DFT results

MgNbFeCo (P4/mmm), (2+2) SL by HSE03 → mean atomic volume 13 Å³ per atom
TiAlRu (Pmma), (2+2) SL by PBEsol → bulk modulus B_0 151 GPa
Sc2VPO8 (I-4m2), (1+1) SL by HSE06 → formation energy per atom -3.1 eV per atom
BaCa2Zn2CdIn (R3m), 1 + 1 superlattice by PET-MAD-S 1.6 (machine-learned potential) → mean atomic volume 30 Å³ per atom
Mg2YLuAu4Zn4 (P2/c), (2+2) SL by SevenNet-l3i5 (machine-learned potential) → formation energy per atom -0.6 eV per atom
Sn3SSeTe (Imm2) by SG4 → calculated VBM–CBM gap 0.0 eV
Pd3CuIn (C2/c) by PBEsol → mean atomic volume 15 Å³ per atom
ZrNbCN (Pmma) by LDA (remark: doubtful: it includes the strain energy of another functional's geometry) → formation energy per atom -1.3 eV per atom
Ni2B (dinickel boride) (P6_3/mmc) by PBEsol → DOS near E_F (about ±0.4 eV) 0.599 states/eV per atom
MnVFeSi (Pmm2), 4 + 4 superlattice by rMS-RPBEl → net magnetic moment μ 1.0 μB/atom
MnCr (P4/nmm), (2+2) SL by PBEsol → DOS near E_F (about ±0.4 eV) 1.328 states/eV per atom
Ni2SnTe2, two-dimensional crystal, bilayer, 180° twist, Te on top of Te by TM → calculated VBM–CBM gap 0.0 eV